Rb2SiAsP [Ima2], lattice fixed to that of K2SiAsP | PBEsol+D3 | directionally averaged hole effective mass (harmonic mean): 0.674 m0
BP [P63/mmc], -0.75% biaxial strain parallel to (0001) | GFN1-xTB (tight binding) | directionally averaged hole effective mass (harmonic mean): 0.491 m0 | strain energy per atom: 3.262 meV per atom | ⟨σ∥⟩ (tension positive): -4.196 GPa
Mg3MnO4 [Cmmm] | LDA+U (remark: doubtful) | directionally averaged hole effective mass (harmonic mean): 2.432 m0
AgAlSiTe4 [I-4], uniaxially strained by +2.4% along [001] | r²SCAN | directionally averaged hole effective mass (harmonic mean): 0.329 m0 | strain energy per atom: 1.561 meV per atom | stress along the uniaxial loading direction (positive for tension): 0.710 GPa
Be2Ge2P3As [C2] | r²SCAN | directionally averaged hole effective mass (harmonic mean): 0.259 m0 | GH: 67.51 GPa | VRH-averaged elastic modulus E: 161.2 GPa | VRH Poisson's ratio: 0.194 | polycrystalline longitudinal elastic wave velocity vl: 6.825 km/s
C5H4F2OS2 [C2/c] | r2SCAN+rVV10 (remark: doubtful) | directionally averaged hole effective mass (harmonic mean): 3.574 m0
Ba2LaNbO6 [C2/m] | GGA-PBEsol (remark: doubtful) | directionally averaged hole effective mass (harmonic mean): 1.428 m0
brookite TiO2 | LDA | directionally averaged hole effective mass (harmonic mean): 1.459 m0 [measured: TiO2 (anatase, I41/amd): hole mass = 0.8 m_e]
Ga2Al3N5 [Imm2] | AM05 (remark: doubtful) | directionally averaged hole effective mass (harmonic mean): 0.871 m0
CdPb5S2Se4 [P1], lattice fixed to that of CdHg5S2Se4 | LDA | directionally averaged hole effective mass (harmonic mean): 0.685 m0
CdHgZn3Te5 [R3m] | r²SCAN | directionally averaged hole effective mass (harmonic mean): 0.197 m0
PbSbAsO6 [P312] | GGA-PBEsol | directionally averaged hole effective mass (harmonic mean): 0.642 m0 | GH: 50.49 GPa | VRH-averaged elastic modulus E: 131.7 GPa | elastic tensor component C11: 246.4 GPa | elastic tensor component C12: 117.8 GPa
C15H30InN3O3S3 [P-1] | rVV10 (remark: doubtful: the cell isn't fully relaxed) | directionally averaged hole effective mass (harmonic mean): 4.741 m0
C12H30I4N2 [C2/m] | HISS+SOC (remark: doubtful) | directionally averaged hole effective mass (harmonic mean): 2.733 m0
BeCuGaTe3 [Cc] | r²SCAN | directionally averaged hole effective mass (harmonic mean): 0.271 m0
Sr2HfSe4 [P21/m], on the lattice of Ba2HfSe4 | r²SCAN (remark: doubtful) | directionally averaged hole effective mass (harmonic mean): 1.283 m0
CsRbSn2O3 [R-3m], +3.6% shear strain between [1-100] and [0001] | GGA-PBEsol | directionally averaged hole effective mass (harmonic mean): 0.205 m0 | strain energy per atom: 1.348 meV per atom | τ: 0.499 GPa
Lu2MoO6 [I-42m] | mTASK (remark: doubtful) | directionally averaged hole effective mass (harmonic mean): 1.940 m0
AgYPo2 [Fd-3m] | LDA | directionally averaged hole effective mass (harmonic mean): 0.308 m0
C6H4Br2O2Se [Pc] | r2SCAN+D3(BJ) (remark: doubtful) | directionally averaged hole effective mass (harmonic mean): 5.123 m0
Bi2VAsO8 [I-4] | r²SCAN | directionally averaged hole effective mass (harmonic mean): 1.148 m0 | median energy of optical excitations: 6.508 eV
Cd4GeSiO8 [P2/m], +0.8% biaxial strain parallel to (010) | GLLB-SC | directionally averaged hole effective mass (harmonic mean): 2.090 m0
Y2ScGaO6 [R-3] | LDA+U (remark: doubtful) | directionally averaged hole effective mass (harmonic mean): 1.477 m0
C26H10F2N4S2 [P-1], under 3 GPa | LDA | directionally averaged hole effective mass (harmonic mean): 1.567 m0